Computed values

formula  functional  spin moment per Zr atom [μB]  spin moment per Co atom [μB]
cubic Laves phase Co2Zr  optB86b-vdW  0.00  0.00